BeP₂ (beryllium diphosphide) (P2₁/c, no. 14), (001) facet, t_film = 3.4 Å by r2SCAN meta-GGA -> E_vac − E_VBM 5.6 eV
NiC₄N₂H₈O₄ (C2/m, no. 12), 2D form, layer number N = 1 by vdW-DF2 -> E_vac − E_VBM 5.1 eV
Cd2ZnS2Te (Cm), (010) surface, 4.1 Å film by DFT (PBEsol) -> E_vac − E_VBM 5.8 eV
CdGeTeO₆ (P312, no. 149), (112̄0) facet, t_film = 10.1 Å by r²SCAN+rVV10 -> E_vac − E_VBM 7.5 eV
Ag₃LiCl₄ (I4̄2m, no. 121), (100) facet, t_film = 5.8 Å by r2SCAN meta-GGA -> E_vac − E_VBM 7.2 eV
Cd₂SPo (I4̄2d, no. 122), (110) facet, t_film = 6.7 Å by DFT (PBEsol) -> E_vac − E_VBM 5.2 eV
ZnIn2SnSb4 (I-42m), (100) surface, 12.8 Å film by HSE06 hybrid DFT -> E_vac − E_VBM 5.2 eV
CrPS₃Te, substitutional Zn impurity at the Cr site in a sheet, 1 out of 6 by HISS -> E_vac − E_VBM 6.9 eV